cleavage of the GeBr–I bond in gas-phase GeBrI by B2GP-PLYP-D3(BJ)//ωB97X-D3(BJ) (remark: not checked against measurements) => energy required to break the bond at T = 0 K 2.77 eV
gas-phase dissociation SiF(OMe)3 → SiF(OMe)2 + OCH3 by PBE0-D3(BJ)//ωB97X-D3(BJ) (remark: not checked against measurements) => energy required to break the bond at T = 0 K 5.02 eV